Computed values

At the rev-vdW-DF2 level, an ordered monolayer of the thiol C11H24OS (R-SH → RS* + ½ H2, R = 11-hydroxyundecyl) on bare (100)-oriented copper surface (5.26 molecules per nm², 2 per cell) (remark: not checked against measurements) shows a work function of the uncoated surface of 4.82 eV.